Simulation summary

[HSE06 (relaxed in HSE06)] V_O in amorphous Ga-Zn-O (Ga:Zn = 1:5 at. ratio), averaged over samples (remark: a learned potential made the glass; not checked against measurements; the RPA puts such levels lower in energy): E_c − E(+2/0), lowest-energy site for each charge state = 0.04 eV
[PBE0-D3(BJ)/SMD//B3LYP-D4] the aqueous oxidation of the Si-H bond of SiH(NH2)2-H (a cluster model of hydrogen-rich nitride or polysilazane) by H2O2, 3 further explicit waters, etchant at 1 mol/L, multistep oxidation (remark: this method missed its lab check): ΔG(TS4) vs. separated reactants (3 H transfers, 25 °C) = 22.7 kJ mol⁻¹, Gibbs free energy of the fourth intermediate (adduct) relative to the separated reactants at 25 °C = -37.9 kJ mol⁻¹, Gibbs energy of the fifth transition state relative to the separated reactants (H-O forms, Si-H breaks and O-O breaks, 25 °C) = 5.2 kJ/mol, free energy of the product complex with respect to the isolated reactants at 25 °C = -468.2 kJ mol⁻¹